a free-standing (100) film of 6 cation layers cut from non-polar orthorhombic (Pbcn) ZrO2, indexed on a 5.0 × 5.6 × 5.2 Å cell, with 1 HF taken up on each face per 29 Å² cell
functional: PBEsol on r²SCAN+rVV10 geometries
remark: not checked against measurements; the Pbcn crystal isn't quite a minimum
surface formation energy (mean of both faces, relative to the crystal and free HF at 0 K): 0.46 J/m²
energy with respect to the bulk monoclinic (P21/c) phase and isolated HF at 0 K: 299.5 meV per cation